r²SCAN gives Li7AmO6 (R3) an energy above hull of 24 meV/atom, a cohesive energy of 4.35 eV/atom, a density of 4.63 g/cm³ and a formation energy with spin-orbit coupling of -2.223 eV/atom.